Simulation summary

We ran EAM (force field) on CoAgCu6 (P4/mmm) (-1% biaxial strain in the (001) plane) and found that its volume is 12.6 Å³ per atom.